DFT (PBE) gives Zr2GaSi3 (C2/m) a Ga-site bond length averaged over the 8 nearest neighbours of 2.785 Å.